Computed values

When manganese incorporated on the magnesium sublattice (Mn_Mg) (next to 12 Cu and 4 Mg) in SrMg3Cu8 (space group P3m1) (site fraction 1/9) is calculated with HSE06 hybrid DFT, the average DOS within approximately ±0.4 eV of the Fermi level is 0.296 states/eV per atom, the spin polarisation in the vicinity of the Fermi level is -8.95 %, the net spin magnetic moment per cell is 4.693 μB and the maximum atom-resolved spin moment is 4.606 μB.

When Mg3Y3RhAgAu (space group P-6) is calculated with TM, the average DOS within approximately ±0.4 eV of the Fermi level is 0.755 states/eV per atom.

We ran DFT-LDA on a neutral oxygen interstitial (O_i) in Mg2YPd3 (space group P4/mmm) (24 atoms per supercell) and found that its average DOS within approximately ±0.4 eV of the Fermi level is 0.389 states/eV per atom.

When molybdenum incorporated on the tantalum sublattice (Mo_Ta) in tantalum(IV) sulfide (space group R-3m) (site fraction 1/8) is calculated with r²SCAN+D3(BJ)-ATM+SOC, the average DOS within approximately ±0.4 eV of the Fermi level is 0.473 states/eV per atom.

When Sr3Pt (space group P6322) is calculated with HSE06 hybrid DFT (remark: doubtful: the average over energy may be far from the value at the Fermi level itself, and can even change the other way), the average DOS within approximately ±0.4 eV of the Fermi level is 0.533 states/eV per atom.

We ran DFT (PBEsol) on iron incorporated on the aluminum sublattice (Fe_Al) (site 3 of 6) in RuCu3Al6 (space group P3m1) (site fraction 1/24) and found that its average DOS within approximately ±0.4 eV of the Fermi level is 0.281 states/eV per atom, its spin polarisation in the vicinity of the Fermi level is -8.37 %, its net spin magnetic moment per cell is 3.119 μB and its maximum atom-resolved spin moment is 2.748 μB.

We ran MGGAC on Nb3Si5C8 (space group P3m1) and found that its average DOS within approximately ±0.4 eV of the Fermi level is 0.323 states/eV per atom.

When bismuth incorporated on the germanium sublattice (Bi_Ge) (site 1 of 4) in Ge4Si5C3 (space group P3m1) (site fraction 1/12) is calculated with GFN1-xTB (tight binding), the average DOS within approximately ±0.4 eV of the Fermi level is 0.185 states/eV per atom.

When Mn substituting for Ni (site 2 of 3) in Hf2PdNi3Al2 (space group P-4m2) (1 in 12) is calculated with r²SCAN+rVV10, the average DOS within approximately ±0.4 eV of the Fermi level is 0.602 states/eV per atom.

When tantalum mononitride (space group P-62m) is calculated with rSCAN, the average DOS within approximately ±0.4 eV of the Fermi level is 0.090 states/eV per atom.

We ran r2SCAN meta-GGA on a neutral oxygen interstitial (O_i) in ordered InAs0.4Sb0.6 (space group C2/m) (30 atoms per supercell) and found that its average DOS within approximately ±0.4 eV of the Fermi level is 0.427 states/eV per atom.

When a neutral As vacancy in Sc6SiAs2Se3 (space group C2/m) (36-atom cell) is calculated with HSE06 hybrid DFT, the average DOS within approximately ±0.4 eV of the Fermi level is 0.302 states/eV per atom.

We ran r2SCAN meta-GGA on a neutral helium interstitial (He_i) in MgIn4Ga4 (space group I4/mmm) (27 atoms per supercell) (remark: doubtful) and found that its average DOS within approximately ±0.4 eV of the Fermi level is 0.355 states/eV per atom.

When sulfur incorporated on the selenium sublattice (S_Se) (site 2 of 4) in TaPt3Se8 (space group P-3m1) (site fraction 1/24) is calculated with optB88-vdW, the average DOS within approximately ±0.4 eV of the Fermi level is 0.251 states/eV per atom.

We ran BEEF-vdW on gallium incorporated on the iron sublattice (Ga_Fe) in FeCo2Ni (space group P4/mmm) (site fraction 1/8) and found that its average DOS within approximately ±0.4 eV of the Fermi level is 0.951 states/eV per atom, its spin polarisation in the vicinity of the Fermi level is -53.97 %, its net spin magnetic moment per cell is 47.45 μB and its maximum atom-resolved spin moment is 2.615 μB.

When Mg3Ag2Ga9 (space group C2/m) is calculated with r2SCAN meta-GGA (remark: doubtful), the average DOS within approximately ±0.4 eV of the Fermi level is 0.251 states/eV per atom.

When Y6Co3Pd2AuC3 (space group C2/m) is calculated with OFR2, the average DOS within approximately ±0.4 eV of the Fermi level is 0.486 states/eV per atom.

When a neutral indium vacancy defect (v_In) (next to 12 Cu, 3 In and 1 Mg) in MgCu8In3 (space group P3m1) (36 atoms per supercell) is calculated with r2SCAN meta-GGA, the average DOS within approximately ±0.4 eV of the Fermi level is 0.311 states/eV per atom.

We ran r2SCAN meta-GGA on indium incorporated on the aluminum sublattice (In_Al) in ReAl12 (space group Im-3) (2.08% In doping) and found that its average DOS within approximately ±0.4 eV of the Fermi level is 0.247 states/eV per atom.

We ran HSE06 hybrid DFT on mercury incorporated on the gallium sublattice (Hg_Ga) (5-fold site) in SrAu2Ga2 (space group Cmme) (site fraction 1/12) and found that its average DOS within approximately ±0.4 eV of the Fermi level is 0.367 states/eV per atom.

We ran r2SCAN meta-GGA on aluminum incorporated on the antimony sublattice (Al_Sb) in Ni2SnSb (space group Pmmn) (site fraction 1/8) and found that its average DOS within approximately ±0.4 eV of the Fermi level is 0.460 states/eV per atom.

We ran DFT-LDA on IrRhSn (space group Pnma) and found that its average DOS within approximately ±0.4 eV of the Fermi level is 0.672 states/eV per atom.

When Sr2AlTe4 (space group P21/m) is calculated with DFT (PBEsol), the average DOS within approximately ±0.4 eV of the Fermi level is 0.075 states/eV per atom.

When ordered Bi3Sb2Se0.5S0.5 (space group C2/m) is calculated with DFT (PBEsol), the average DOS within approximately ±0.4 eV of the Fermi level is 0.463 states/eV per atom, the G_VRH is 14.92 GPa, the E_VRH is 41.34 GPa, the maximum zone-centre vibrational frequency of the computational cell is 147.3 cm^-1, the ν (Hill average) is 0.386 and the polycrystalline longitudinal elastic wave velocity vl is 3.035 km s⁻¹.